First-principles data

At the r2SCAN+U level, tusionite (B<sub>2</sub>MnO<sub>6</sub>Sn) shows an E<sub>f</sub> of -2.38 eV/atom.
According to r2SCAN, Ga<sub>2</sub>PdY (Cmcm, No. 63) has an E<sub>f</sub> of -0.86 eV/atom.
At the r2SCAN level, GaLiMo<sub>2</sub>O<sub>8</sub> (P-1, No. 2) shows an E<sub>f</sub> of -2.15 eV/atom.
At the r2SCAN level, YInSe2 (R-3m) shows an E<sub>f</sub> of -1.51 eV/atom.
According to r2SCAN, SmCu4P2 (P42/mnm) has an E<sub>f</sub> of -0.60 eV/atom.
According to r2SCAN+rVV10, AuOY<sub>3</sub> (Pnma, No. 62) has an E<sub>f</sub> of -1.73 eV/atom.
According to r2SCAN, hexagonal La3AgGeS7 (P63, No. 173) has an E<sub>f</sub> of -1.77 eV/atom.
At the r2SCAN level, Dy<sub>3</sub>NiSn<sub>3</sub> (C2/m, No. 12) shows an E<sub>f</sub> of -0.77 eV/atom.
According to r2SCAN+rVV10, PdSe<sub>4</sub>Ti<sub>2</sub> (C2/m, No. 12) has an E<sub>f</sub> of -1.11 eV/atom.
At the r2SCAN level, Al<sub>2</sub>La<sub>3</sub>Pd<sub>6</sub> (Im-3m, No. 229) shows an E<sub>f</sub> of -0.86 eV/atom.
At the r2SCAN+rVV10 level, RbBiZnTe3 (Cmcm) shows an E<sub>f</sub> of -0.66 eV/atom.
At the HSE06 level, monoclinic HfO<sub>2</sub> shows an E<sub>f</sub> of -3.64 eV/atom. Experimentally, it has a formation enthalpy of -1113 kJ/mol, or -3.845 eV/atom (monoclinic, 298 K).
According to r2SCAN+rVV10, Sr2CuGeSi2 (Pmm2) has an E<sub>f</sub> of -0.54 eV/atom.
According to r2SCAN, Sr4HfO6 (R-3c) has an E<sub>f</sub> of -3.22 eV/atom.
According to r2SCAN, F<sub>5</sub>Sr<sub>2</sub> (R3m, No. 160) has an E<sub>f</sub> of -3.59 eV/atom.
At the r2SCAN+rVV10 level, HgSe<sub>3</sub>Zn<sub>2</sub> (Cc, No. 9) shows an E<sub>f</sub> of -0.62 eV/atom.